Computed values

formula & symmetry & system & theory & remark & result \\
\hline
monoclinic Bi₂S₂Te & No. 12 & - & rVV10 & doubtful: it relaxed to a cell whose proportions differ from the given one's by over 8% & lowest Γ-point phonon frequency excluding acoustic modes (imaginary reported as negative) 42.59 cm-1 \\
reidite (zirconium orthosilicate) & - & +2.4% biaxial strain in the (001) plane & r2SCAN & - & lowest Γ-point phonon frequency excluding acoustic modes (imaginary reported as negative) 194.8 cm-1 \\
orthorhombic K₂AuBrCl₃ & No. 38 & - & r2SCAN & - & mean nearest-neighbor distance d_NN(Cl) 2.445 Å \\
ZrHfAg & P4/nmm & - & MS2 & - & theoretical electronic band gap 0.00 eV \\
ScAlN2 & R-3m & at 16 GPa & PBEsol & - & ε_s 26.5 \\
trigonal SrLaIr & No. 156 & - & r2SCAN & - & lowest Γ-point phonon frequency excluding acoustic modes (imaginary reported as negative) 78.73 cm-1; phonon-induced electrical resistivity parallel to the basal plane at 300 K 44.59 μΩ·cm; phonon resistivity ρ_ph parallel to c at T = 300 K 41.49 μΩ·cm; electron-phonon coupling strength λ 0.223; mean free path l_e of conduction electrons at 300 K 9.194 nm \\
tetragonal NaClF & No. 139 & - & mBJ & - & theoretical electronic band gap 3.94 eV \\
Sn3InO & Pm-3m & -1% biaxial strain in the (001) plane & PBEsol & - & lowest Γ-point phonon frequency excluding acoustic modes (imaginary reported as negative) -175.4 cm-1 \\
LuPd4In & F-43m & - & HSE06 & - & lowest Γ-point phonon frequency excluding acoustic modes (imaginary reported as negative) -68.54 cm-1 \\
tetragonal Al₃P₂As & No. 115 & at 1 GPa & DD-RSH-CAM & - & theoretical electronic band gap 2.19 eV \\
rhombohedral Mg₂SbN & No. 166 & - & r2SCAN+SOC & - & density of electronic states g(E) within roughly 0.2 eV on either side of the Fermi level 0.111 states/eV per atom \\
MoCu & P21/m & on the lattice of MoAg & MS-PBEl & doubtful & mean carrier speed at the Fermi energy 4.358 10⁵ m/s \\